First-principles data

With r2SCAN, we obtain for ordered Sn0.5Ge1.5Pb3 (#119) (biaxially strained by +3% in the (001) plane) a density of electronic states g(E) within roughly 0.2 eV on either side of the Fermi level of 0.240 states/eV per atom, an E_strain of 8.277 meV atom⁻¹ and a half-trace of the in-plane stress tensor (compression negative) of 1.195 GPa.